Computed values

Compound	Case	Functional	Remark	Result
Ti(NH2)(HI)I2* → Ti(NH2)I2* + HI* on N/Ti-terminated TiN(100)	-	harmonic transition-state theory on r²SCAN+rVV10//rev-vdW-DF2	the same calculation in rev-vdW-DF2 missed its lab check on barriers; a bond is so stretched that an adsorbate may be little more than its pieces; no saddle was found on the path	log10 of the forward rate constant in s⁻¹ (200 °C) 11.3; log10 of the forward rate constant in s⁻¹ (300 °C) 11.8; log10 of the forward rate constant in s⁻¹ (400 °C) 12.1
fluorinated m-ZrO2(-111) with 18.0 F/nm²	reaction ZrH2* + F* + SiH4(g) → ZrH3* + SiH3F(g) at a top Zr atom (originally bonded to 6 F; already out on the surface, 6.4 Å from its lattice site), 1.33 nm² cell of a rebuilt version of the surface	ωB97M-V//r²SCAN+rVV10	not checked against measurements; includes a rearrangement of the surface; the surface has many rebuilt forms, and lower ones may exist; the surface is metastable, as it has a lower form	reaction energy of the ligand's uptake 0.62 eV
amorphous InGaZnO_x (In/Ga/Zn molar ratio 5/1/3)	In atom (neighbours O at 2.09, 2.18, 2.27, 2.28 and 2.38 Å; H at 1.79 Å; nearest metal Zn at 2.95 Å; 1.79 Å from the defect) at an O vacancy with one H 3.0 Å away (charge -1; as H on metal; the missing O was bonded to 1 Ga and 2 Zn; the metals nearest to the vacant site are Ga at 1.6 Å, Zn at 1.7 Å, Zn at 2.0 Å, Zn at 3.0 Å and Zn at 3.2 Å)	HSE06 on r²SCAN geometries	such values missed their lab check, which had only other elements; a learned potential made the glass; it may ionize in a larger cell; metals trap two of the electrons, and in HSE06 such forms are almost never as stable as charge +1	quadrupole coupling C_Q of ¹¹⁵In -354 MHz; field-gradient asymmetry η 0.61
tetragonal germanium oxide	aluminum in an interstitial position, q = +3	DFT-r2SCAN	-	on-site force constant of Al (softest direction) 11.3 eV/Å²; on-site force constant of Al (intermediate direction) 21.9 eV/Å²; on-site force constant of Al (stiffest direction) 49.0 eV/Å²
Ru on a Ni site at the Σ5 (310)[001] symmetric tilt grain boundary of CaF2-type NiSi2	solute coverage of one atom per 0.92 nm²	DFT-PBEsol	not checked against measurements; the fracture surfaces are metastable; the cut leaves faces that lie above the crystal's plain ones	Rice-Wang change in the work of separation per solute atom (negative if embrittling) (solute at its most stable site on either fracture surface) 0.23 eV
NbI5 on Si-precovered (13.7 nm⁻²), Si-terminated NbSi2(10-12)	surface cell area 1.53 nm²	optB88-vdW//rev-vdW-DF2	the same calculation in rev-vdW-DF2 missed its lab check on clean surfaces; the surface itself rearranges; an adsorbed state may be short-lived; it may split as it lands; the layer has a lower arrangement that the search missed	change in adsorption energy from the clean surface (positive if weaker) 0.67 eV
gas-phase dissociative electron attachment e⁻ + AsH(OiPr)2 → As(OiPr)2⁻ + H	-	B2GP-PLYP-D3(BJ)//ωB97X-D3(BJ)	not checked against measurements	thermochemical threshold energy at 0 K 1.87 eV
amorphous InGaO_x (In/Ga = 2/1)	O atom (neighbours Ga at 1.87 Å (which has 5 O), In at 2.07 Å (6 O), In at 2.07 Å (5 O)), melt-quench model no. 8, without defects, 1 eV smearing, energy calibration from the experimental ZnO peak position	r²SCAN with half a core hole	such values missed their lab check; a learned potential made the glass	onset of the O K-edge absorption (where the cross-section reaches 0.25 Mb) 532.05 eV; centroid of the O K-edge absorption (over 528 to 548 eV) 539.08 eV; peak energy of the O K-edge absorption (1st of 3 peaks) 534.5 eV; peak energy of the O K-edge absorption (2nd of 3 peaks) 540.7 eV; peak energy of the O K-edge absorption (3rd of 3 peaks) 546.8 eV